bare ruthenium(0001), bis(acetylacetonato)dicarbonylruthenium adsorbed on a full inhibitor layer of acetylacetone (enol) (bound by Hacac → C5H7O2* + ½ H2; 2.5 per nm²), 10 Pa gas pressure, 1.57 nm² cell | transition-state theory on rev-vdW-DF2//r2SCAN+rVV10 (remark: not checked against measurements; the adsorbed precursor has a lower state, perhaps behind a barrier; the inhibitors move aside, over an unknown barrier; with estimated vibrations) | log10(equilibrium coverage) of the molecularly adsorbed species at 250 °C, as a fraction of sites and with reactions neglected: -9.0
bare TiN(100), tetrakis(tert-butoxo)hafnium adsorbed, 1.78 nm² cell, gas at 10 Pa | transition-state theory on rev-vdW-DF2//r2SCAN+rVV10 (remark: not checked against measurements) | log10(equilibrium coverage) of the molecularly adsorbed species at 250 °C, as a fraction of sites and with reactions neglected: 0.0
amorphous HfO2 with 6.7 OH per nm², trichloro(cyclopentadienyl)hafnium adsorbed on a full inhibitor layer of acetylacetone (enol) (bound by Hacac + OH* → C5H7O2* + H2O; 3.3 per nm²), 1.19 nm² cell, gas at 10 Pa | transition-state theory on HSE06-D3(BJ)//r2SCAN+rVV10 (remark: not checked against measurements; one patch of a glass that a learned potential made; with estimated vibrations) | log10(equilibrium coverage) of the molecularly adsorbed species at 250 °C, as a fraction of sites and with reactions neglected: -7.9
CoSi2(111) (bare, Si-Co-Si termination), tetrakis(dimethylamido)hafnium adsorbed on a full inhibitor layer of butanethiol (bound by BuSH → C4H9S* + H*; 3.6 per nm²), less one molecule per cell,, 10 Pa gas pressure, 1.10 nm² cell | transition-state theory on optB88-vdW//r2SCAN+rVV10 (remark: not checked against measurements; with estimated vibrations) | log10(equilibrium coverage) of the molecularly adsorbed species at 250 °C, as a fraction of sites and with reactions neglected: -2.7
bare copper(111), tetrakis(dimethylamido)hafnium adsorbed on a full inhibitor layer of butanoic acid (bound by nPrCOOH → C4H7O2* + ½ H2; 6.1 per nm²), 10 Pa gas pressure, 1.48 nm² cell | transition-state theory on r2SCAN+rVV10 (remark: not checked against measurements; with estimated vibrations) | log10(equilibrium coverage) of the molecularly adsorbed species at 250 °C, as a fraction of sites and with reactions neglected: -10.3
α-cristobalite SiO2(101) with 4.9 single silanols per nm², Mo(CO)6 adsorbed, 1.63 nm² cell, gas at 10 Pa | transition-state theory on r2SCAN+rVV10 (remark: not checked against measurements) | log10(equilibrium coverage) of the molecularly adsorbed species at 250 °C, as a fraction of sites and with reactions neglected: -8.2
bare tungsten(110), tris(methylcyclopentadienyl)yttrium adsorbed on a full inhibitor layer of (dimethylamino)trimethylsilane (bound by SiMe3(NMe2) → SiC5H14N* + ½ H2; 2.0 per nm²), 10 Pa gas pressure, 1.48 nm² cell | transition-state theory on optB88-vdW//r2SCAN+rVV10 (remark: not checked against measurements; with estimated vibrations) | log10(equilibrium coverage) of the molecularly adsorbed species at 250 °C, as a fraction of sites and with reactions neglected: -4.5
disordered RuO2 layer on Ru(0001), with 3.8 OH per nm² (a model of ruthenium's native oxide), MoCl5 adsorbed on a full inhibitor layer of 3-hexyne (bound by hexyne → C6H10*; 0.6 per nm²), 1.57 nm² cell, gas at 10 Pa | transition-state theory on r2SCAN+rVV10 (remark: not checked against measurements; its electronic state is in doubt; one patch of a glass that a learned potential made; with estimated vibrations) | log10(equilibrium coverage) of the molecularly adsorbed species at 400 °C, as a fraction of sites and with reactions neglected: 0.0
amorphous WO3 with 4.1 OH per nm² (a model of tungsten's native oxide), carrying the product of O-H* + Mo(NMe2)4 → O-Mo(NMe2)3* + HNMe2, H2 adsorbed, 10 Pa gas pressure, 1.46 nm² cell | transition-state theory on r2SCAN+rVV10 (remark: not checked against measurements; one patch of a glass that a learned potential made; the precursor's own reaction is doubtful) | log10(equilibrium coverage) of the molecularly adsorbed species at 250 °C, as a fraction of sites and with reactions neglected: -7.4
hydrogen-passivated Si0.5Ge0.5(100)-(2×1) surface with a single H on every dimer atom, SiH3Cl adsorbed, 10 Pa gas pressure, 1.22 nm² cell | transition-state theory on rev-vdW-DF2//r2SCAN+rVV10 (remark: not checked against measurements; one random arrangement of the alloy) | log10(equilibrium coverage) of the molecularly adsorbed species at 250 °C, as a fraction of sites and with reactions neglected: -9.2
β-Si3N4(0001) surface terminated with 6.0 Si-H and 6.0 NH groups per nm², bis(ethylcyclopentadienyl)ruthenium adsorbed, 10 Pa gas pressure, 1.50 nm² cell | transition-state theory on rev-vdW-DF2//r2SCAN+rVV10 (remark: not checked against measurements) | log10(equilibrium coverage) of the molecularly adsorbed species at 250 °C, as a fraction of sites and with reactions neglected: -7.7
bare Mo(110), tris(tert-butoxy)(hydroxy)silane adsorbed on a full inhibitor layer of aniline (bound by aniline → C6H6N* + ½ H2; 2.6 per nm²), 1.54 nm² cell, gas at 10 Pa | transition-state theory on rev-vdW-DF2//r2SCAN+rVV10 (remark: not checked against measurements; with estimated vibrations) | log10(equilibrium coverage) of the molecularly adsorbed species at 250 °C, as a fraction of sites and with reactions neglected: -8.5
H-terminated Co(0001) with one H atom in every fcc hollow, tricarbonyl(trimethylenemethane)ruthenium adsorbed, 10 Pa gas pressure, 0.84 nm² cell | transition-state theory on r2SCAN+rVV10 (remark: not checked against measurements; another reaction may be faster) | log10(equilibrium coverage) of the molecularly adsorbed species at 250 °C, as a fraction of sites and with reactions neglected: -8.8
a-Al2O3 slab with 7.2 surface OH per nm², MoCl5 adsorbed on a full inhibitor layer of 1,2-ethanedithiol (bound by ethanedithiol + OH* → C2H5S2* + H2O; 2.7 per nm²), 10 Pa gas pressure, 1.11 nm² cell | transition-state theory on rev-vdW-DF2//r2SCAN+rVV10 (remark: not checked against measurements; one patch of a glass that a learned potential made; the reference layer relaxed to a lower form; the slab has a lower form; with estimated vibrations) | log10(equilibrium coverage) of the molecularly adsorbed species at 400 °C, as a fraction of sites and with reactions neglected: -5.6
bare platinum(111), HfCl4 adsorbed on a full inhibitor layer of pyridine (bound by pyridine → C5H4N* + ½ H2; 4.2 per nm²), less one molecule per cell,, 10 Pa gas pressure, 1.67 nm² cell | transition-state theory on r2SCAN+rVV10 (remark: not checked against measurements; it binds more strongly between the inhibitors; rates may be too high at low temperature; with estimated vibrations) | log10(equilibrium coverage) of the molecularly adsorbed species at 250 °C, as a fraction of sites and with reactions neglected: -4.8
a-MoO3 with 4.1 OH/nm² (Mo native oxide model), HfCl4 adsorbed on a full inhibitor layer of ethanol (bound by EtOH + OH* → C2H5O* + H2O; 3.4 per nm²), 10 Pa gas pressure, 1.46 nm² cell | transition-state theory on optB88-vdW//r2SCAN+rVV10 (remark: not checked against measurements; one patch of a glass that a learned potential made; with estimated vibrations) | log10(equilibrium coverage) of the molecularly adsorbed species at 250 °C, as a fraction of sites and with reactions neglected: 0.0
4H-SiC(0001) slab with every top-layer silicon atom terminated by one hydrogen atom, tetrakis(ethylmethylamido)hafnium adsorbed, 10 Pa gas pressure, 1.56 nm² cell | transition-state theory on rev-vdW-DF2//r2SCAN+rVV10 (remark: not checked against measurements; on the hexagonally stacked one of this polytype's two terraces) | log10(equilibrium coverage) of the molecularly adsorbed species at 250 °C, as a fraction of sites and with reactions neglected: -9.8
a-InGaZnO4 slab with 6.9 surface OH per nm², bis(ethylcyclopentadienyl)ruthenium adsorbed on a full inhibitor layer of aniline (bound by aniline + OH* → C6H6N* + H2O; 4.3 per nm²), 10 Pa gas pressure, 1.16 nm² cell | transition-state theory on optB88-vdW//r2SCAN+rVV10 (remark: not checked against measurements; one patch of a glass that a learned potential made; the slab has a lower form; with estimated vibrations) | log10(equilibrium coverage) of the molecularly adsorbed species at 250 °C, as a fraction of sites and with reactions neglected: -5.4
clean TiSi2(001) with the C54 structure, H2 adsorbed on a full inhibitor layer of acetic acid (bound by AcOH → C2H3O2* + H*; 3.2 per nm²), 10 Pa gas pressure, 1.57 nm² cell | transition-state theory on rev-vdW-DF2//r2SCAN+rVV10 (remark: r2SCAN+rVV10 missed its lab check on layers' densities and losses; the slab has a lower form) | log10(equilibrium coverage) of the molecularly adsorbed species at 250 °C, as a fraction of sites and with reactions neglected: -7.6
hydroxylated monoclinic ZrO2(-111), with 4.5 bridging OH per nm², carrying the product of Mo(C6H6)2 → Mo(C6H6)* + C6H6, H2 adsorbed, 1.33 nm² cell, gas at 10 Pa | transition-state theory on HSE06-D3(BJ)//r2SCAN+rVV10 (remark: not checked against measurements; the precursor's own reaction is doubtful) | log10(equilibrium coverage) of the molecularly adsorbed species at 250 °C, as a fraction of sites and with reactions neglected: -7.5